Simulation summary

1. hydroxylated α-Al$_2$O$_3$(0001) with 15.3 bridging OH/nm², reaction O-AlMeCl* + O3 → O-AlCl(OOOMe)* (oxidant's insertion; following O-H* + AlMe2Cl → O-AlMeCl* + CH4; the grafted Al is bonded to one O and two OH of the surface), 1.37 nm² supercell: r2SCAN+rVV10 Al-O bond length of the newly formed bond in the product 1.85 angstrom, C-O bond length of the newly formed bond in the product 1.42 angstrom